{"compound": "Al(C2H5)(dmap) adsorbed on Al/Cu-terminated θ-CuAl2(101)", "system": "dmap: 1-dimethylamino-2-propoxide", "method": "rev-vdW-DF2", "minimum adsorbate–surface Al–Cu distance [Å]": 2.38, "nearest-neighbour distance from adsorbate Al to surface Al [Å]": 2.89, "minimum adsorbate–surface O–Al distance [Å]": 1.88, "Al–C bond length in the adsorbate [Å]": 1.99, "max. C-C bond length (adsorbate) [Å]": 1.53, "Al–O bond length in the adsorbate [Å]": 1.90}
{"compound": "Al(C2H5)2Cl* on Al/Cu-terminated η2-CuAl(001), Miller indices in the b < c < a setting", "method": "rev-vdW-DF2", "minimum adsorbate–surface Al–Cu distance [Å]": 2.38, "nearest-neighbour distance from adsorbate Al to surface Al [Å]": 2.68, "minimum adsorbate–surface C–Al distance [Å]": 2.24, "minimum adsorbate–surface Cl–Al distance [Å]": 2.38, "longest intra-adsorbate Al-C bond length [Å]": 2.16, "intramolecular C–C bond length of the adsorbed species [Å]": 1.54}